Computed values

With DFT (PBE), we obtain for rutile HfO2 an energy relative to the P21/c structure of 22.18 meV/atom.

Calculations on tetragonal WO3 [P4/nmm, #129] with TPSS (remark: doubtful: it includes the strain energy of another functional's geometry) yield an energy relative to the P21/c structure of -1.10 meV/atom.